{"formula": "elementary step SiICH2CHCH2* → SiCH2CHCH2* + I* at the Co/Si-terminated (110) surface of CoSi2", "xc": "optB88-vdW//rev-vdW-DF2", "remark": "the same calculation in rev-vdW-DF2 missed its lab check; the surface itself rearranges", "activation energy (Ea) relative to the adsorbed reactant state [eV]": 0.62}
{"formula": "excess oxygen atom in a-Ti35Si22N43", "case": "single model, ground-state site, neighbours Si (1.67 Å), Si (1.70 Å), Ti (2.27 Å), ZPE not included", "xc": "RPBE on rescaled r²SCAN geometries", "remark": "not checked against measurements; a site's energy may be too low, if the glass itself settled; a cell of the glass isn't fully settled; a most stable site has a host atom moved to another place, and a lower one may have been missed; a learned potential made the glass", "solution energy per atom at the most stable site relative to triplet O2 gas [eV]": -4.35}
{"formula": "alpha-Al2O3", "case": "Y–Hf complex (Y_Al–Hf_Al), charge 0, spin 1/2, about C3 symmetry, nucleus: Hf with 6 O at 2.04 to 2.14 Å, part of the defect and with the most spin", "xc": "r²SCAN on HSE06 geometries", "spin density integrated over the atom's Voronoi cell [electrons]": 0.506}
{"formula": "3C-SiC", "case": "substitutional Cu on the Si site (Cu_Si), 3C polytype, charge 0, spin 3/2, about Td symmetry, nucleus: Si with 4 C at 1.89 Å, 5.34 Å from the atom with the most spin, mean of 12 alike", "xc": "PBEsol on HSE06 geometries", "remark": "the isotropic part lacks core polarization", "²⁹Si isotropic hf coupling (Axx + Ayy + Azz)/3 [MHz]": 0.88, "b(²⁹Si) (A∥ = a + 2b) [MHz]": -0.10}
{"formula": "surface step SiHCl3* → SiCl3* + H* on the Si-terminated (011) facet of MnP-structured RhSi (axis convention b < a < c) at 12.6 Si/nm² precoverage", "case": "slab cell with a surface area of 1.58 nm²", "xc": "rev-vdW-DF2", "remark": "this method missed its lab check on clean surfaces' barriers; the search may have missed a lower arrangement of the layer", "activation energy (Ea) relative to the adsorbed reactant state [eV]": 0.35, "saddle-point energy with respect to the gaseous reactant [eV]": -0.09}
{"formula": "α-cristobalite SiO2(101) with 4.9 single silanols per nm²", "case": "reaction O-W(NtBu)2(NMe2)* + H → O-W(NtBu)2(NMeCH2)* + H2 (hydrogen abstraction by a radical; following O-H* + W(NtBu)2(NMe2)2 → O-W(NtBu)2(NMe2)* + HNMe2; the grafted W is bonded to one O of the surface), 1.63 nm² cell", "xc": "HSE06-D3(BJ)//r²SCAN+rVV10", "theoretical gap between the highest occupied and lowest unoccupied levels of the unreacted thin slab (surface states included) [eV]": 5.08, "E_HOMO − E_vac of the slab before the reaction step [eV]": -6.15, "slab LUMO energy relative to vacuum before the reaction step [eV]": -1.07, "theoretical transition-state bandgap of the thin slab with surface states included [eV]": 2.82, "theoretical final-state band gap Eg of the thin slab (with surface states, without any gas-phase product) [eV]": 2.20, "ε_HOMO of the product slab relative to the vacuum level after removal of any volatile product [eV]": -4.29}
{"formula": "ordered AlSb0.5As0.5", "sg": "P-4m2", "case": "substitutional C on the Sb site (C_Sb), alloy with ordered site occupancies", "xc": "HSE", "minimum C–Al interatomic distance in charge state -1 [Å]": 2.03, "off-center displacement of C (charge state -1) [Å]": 0.01}
{"formula": "acac(ads) + CH3OH(ads) → Hacac(ads) + CH3O(ads) on Rh(100)", "case": "Hacac: acetylacetone (enol), acac: acetylacetonate", "xc": "harmonic transition-state theory on RPBE//rev-vdW-DF2", "remark": "close to its periodic image, so may depend on the cell's size; a lower minimum lies just before the saddle", "log10 of the forward rate constant in s⁻¹ at 200 °C, per site at unit coverages": 6.7, "log10 of the forward rate constant in s⁻¹ at 300 °C, per site at unit coverages": 7.4, "log10 of the forward rate constant in s⁻¹ at 400 °C, per site at unit coverages": 7.9}
{"formula": "amorphous In-Ga-Zn oxide (In:Ga:Zn = 10:1:1)", "case": "Ga atom (neighbours O at 1.83, 1.84 and 1.85 Å; H at 1.68 Å; nearest metal In at 2.89 Å; 1.68 Å from the defect) at an O vacancy holding two H (charge +2; as one H on metal and a hydroxyl; the missing O was bonded to 2 In and 1 Ga; nearest metals Ga at 1.8 Å, In at 2.0 Å, In at 2.3 Å, In at 3.2 Å and In at 3.5 Å)", "xc": "HSE06 on r²SCAN geometries", "remark": "such values missed their lab check; a learned potential made the glass", "⁷¹Ga C_Q [MHz]": 20.8, "quadrupolar asymmetry parameter ηQ": 0.83}
{"formula": "Ir", "sg": "Fm-3m", "case": "kink in the step along [1-10] on the (110) surface, from the unreconstructed (10 11 -2) vicinal surface, kink spacing 10.8 Å, terrace width 10.1 Å", "xc": "LDA on rescaled PBEsol geometries", "remark": "the same calculation in r2SCAN+rVV10 missed its lab check; not converged with the slab's thickness or the k-mesh", "estimated mean separation of thermally excited kinks (25 °C, independent-kink approximation) [nm]": 290000, "estimated mean separation of thermally excited kinks (200 °C, independent-kink approximation) [nm]": 1300, "estimated mean separation of thermally excited kinks (400 °C, independent-kink approximation) [nm]": 86}
{"formula": "beta-Si3N4", "sg": "P63/m", "case": "C on Si's site next to a vacancy of N, on the N site with 3 Si neighbours at a mean 1.74 Å, net spin 1 μB at charge -2 and 0 μB at charge -3, in a metastable form at charge -2", "xc": "HSE", "remark": "it has rearranged away from the named sites; the same atoms are lower as another defect; such values missed their lab check", "lattice relaxation energy in charge state -2, starting from the relaxed structure of charge state -3 [eV]": 1.29, "Huang–Rhys factor in charge state -2, starting from the geometry of charge state -3": 20, "effective harmonic phonon energy of the q = -2 potential energy curve in the -2/-3 configuration coordinate diagram [meV]": 58, "lattice relaxation energy in charge state -3, starting from the relaxed structure of charge state -2 [eV]": 0.99, "Huang–Rhys factor in charge state -3, starting from the geometry of charge state -2": 16, "effective harmonic phonon energy of the q = -3 potential energy curve in the -2/-3 configuration coordinate diagram [meV]": 56}
{"formula": "reactant complex of the gas-phase oxidative addition NbCp(CO)3 + CH3CH2I → Nb(C2H5)CpI(CO)3", "case": "total electron spin 0", "xc": "r²SCAN-D4//ωB97X-D3(BJ)", "remark": "not checked against measurements", "relative enthalpy ΔH at 298 K (isolated reactants taken as zero) [kJ mol⁻¹]": -105.2}
{"formula": "w-ZnO with 2.08% Ge and 2.08% compensating vacancies on the cation sublattice", "case": "no applied stress, one SQS realization with cell contents Zn46GeO48, uniformly poled (one domain)", "xc": "r²SCAN", "remark": "not checked against measurements", "e33 piezoelectric coefficient [C/m²]": 1.24, "e31 piezoelectric coefficient [C/m²]": -0.64, "e15 piezoelectric coefficient [C/m²]": -0.49, "effective thin-film piezoelectric coefficient e31,f [C/m²]": -1.26}
{"formula": "reaction Hf(CH3O)(MeCp)2* → Hf(MeCp)2* + CH3O* on Hf/N-terminated HfN(100)", "xc": "RPBE//rev-vdW-DF2", "remark": "this method puts whole depositions too far uphill", "energy of reaction with all species adsorbed separately [eV]": -0.18}
{"formula": "ligand redistribution PtF6(g) + BCl3(g) → PtClF5(g) + BCl2F(g)", "xc": "ωB97M-V//ωB97X-D3(BJ)", "remark": "not checked against measurements; strong spin-orbit coupling is left out", "enthalpy change from the isolated reactants to the transition state of step 2 of 2 on the S = 1 surface at 298 K [kJ mol⁻¹]": -76.3}
{"formula": "a-GaZnO (Ga:Zn = 1:1)", "case": "O atom (bonded to 1 Ga and 2 Zn; 2.93 Å from the defect) at an O vacancy holding one H (charge -1; as H on metal; the missing O was bonded to 2 Ga and 1 Zn; nearest metals Zn at 1.7 Å, Ga at 1.9 Å, Zn at 2.5 Å, Zn at 3.0 Å and Ga at 3.1 Å)", "xc": "LAK on r²SCAN geometries", "remark": "such values missed their lab check; a learned potential made the glass; metals trap two of the electrons; includes a lasting rearrangement of the glass; the sign means little, as η is near 1", "¹⁷O quadrupolar coupling constant C_Q [MHz]": -3.92}